Calculated properties

When Li3AlN2 [I-42d] is calculated with HSE06, the calculated Eg^dir is 4.00 eV. As measured, Li3AlN2 (cubic, Ia-3) has a band gap of 4.4 eV.

We ran r2SCAN+U on MnFe2HfO6 [R3] and found that its formation energy with respect to competing phases is 68 meV atom⁻¹.

When GdPtGeH [P-6m2] is calculated with r2SCAN, the volumetric mass density is 11.26 g/cc, the formation energy with respect to competing phases is 16 meV atom⁻¹, the E_coh per atom is 4.87 eV atom⁻¹ and the DOS(EF) is 0.35 per eV per atom.

We ran r2SCAN on NaBaAl2Si2 [P-3m1] and found that its incompressibility is 42 GPa.